First-principles data

crystal, symmetry, lab value, functional, remark, formation energy per atom [eV atom⁻¹]
Ga4AlNAs4, "I-4m2, no. 119", -, PBE+D3, -, -0.29
wurtzite MgSe, -, MgSe (phase not stated): formation enthalpy = -1.414 eV/atom, PBE, -, -1.26
Sr3Ru2S7, C2/m, -, r2SCAN, doubtful: it includes the strain energy of another functional's geometry, -1.21
WReS4, "P-6m2, no. 187", -, PBE, doubtful: it includes the strain energy of another functional's geometry, -0.59
Pb2BiNbO6, "P4/mmm, no. 123", -, WC, -, -1.52
ZrSiO4, Pmn21, "ZrSiO4 (zircon, I41/amd): formation enthalpy = -2033.4 kJ/mol", r2SCAN, -, -3.13
Ca6AuIn, C2/m, -, PBE, -, -0.28
TaOTe, "Cmmm, no. 65", -, MACE-MPA-0 (machine-learned potential), -, -1.29
ordered MoSe0.5Te1.5, "P3m1, no. 156", -, LDA, doubtful: it includes the strain energy of another functional's geometry, -0.32
ordered Hf0.25Ti0.75Ge0.5Si1.5, "P2, no. 3", -, MACE-MPA-0 (machine-learned potential), -, -0.47
Ba2SnTiO6, "Fm-3m, no. 225", -, PW91, doubtful: it includes the strain energy of another functional's geometry, -2.67
PtCo2Si6, "Immm, no. 71", -, PBE, -, -0.47
HfPtS4, "P2/m, no. 10", -, LDA, doubtful: it includes the strain energy of another functional's geometry, -1.02
Sc2GaN3, "P-3m1, no. 164", -, PBE, doubtful: it includes the strain energy of another functional's geometry, -1.25
In5TlBi6, "P-4m2, no. 115", -, PET-MAD-S 1.6 (machine-learned potential), -, 0.00
Rh2Cu3Al3, "P-6m2, no. 187", -, SevenNet-l3i5 (machine-learned potential), -, -0.40
In3Cl2I, P-6m2, -, MACE-MPA-0 (machine-learned potential), -, -0.78
CsBa2Br5, I4/mcm, -, PBE, -, -2.22
TaNb5Sb6, Cm, -, r2SCAN, -, -0.19
Ge2Al2Se5, "P-3m1, no. 164", -, LDA, doubtful: it includes the strain energy of another functional's geometry, -0.53
KAuF4, I4/mcm, -, SevenNet-l3i5 (machine-learned potential), -, -1.83
ordered Ga0.6Al0.4P, "R3m, no. 160", -, PBE, -, -0.50
CoIrCuAl, "I-4m2, no. 119", -, SevenNet-l3i5 (machine-learned potential), -, -0.28
Ge3S4Se2, P-3m1, -, LDA, doubtful: it includes the strain energy of another functional's geometry, -0.24
BaSnTi2O7, "Imma, no. 74", -, LAK, doubtful: it includes the strain energy of another functional's geometry, -2.85
AgAu2N, "P4/mmm, no. 123", -, PBEsol, -, 0.74
CoCu, "Cm, no. 8", -, SevenNet-l3i5 (machine-learned potential), -, 0.08
Cs2NiO2, "I4/mmm, no. 139", -, PBE, doubtful: it includes the strain energy of another functional's geometry, -1.11
WSi2C3, "P3m1, no. 156", -, PBEsol, -, 0.12
PbCo2CO, "Fmmm, no. 69", -, PBE, -, 0.04
FeNiB2, "Amm2, no. 38", -, PBE, -, -0.32
Ta2Ru3Co3, Pmmm, -, LAK, -, -0.01